Computed values

## bare TiN(100) surface, p-toluidine adsorbed, surface cell area 1.16 nm²
r2SCAN+rVV10 results
shortest adsorbate–surface N–Ti distance (N of the adsorbate, Ti of the surface): 2.37 Å
net Bader charge of the adsorbed molecule: -0.09 e

## gas-phase electron-impact dissociative ionization YCl$_{3}$(AsH$_{3}$) + e⁻ → Cl⁺ + YCl$_{2}$(AsH$_{3}$) + 2e⁻
ωB97M-V//ωB97X-D3(BJ) results
remark: not checked against measurements
thermodynamic threshold energy at 0 K: 18.73 eV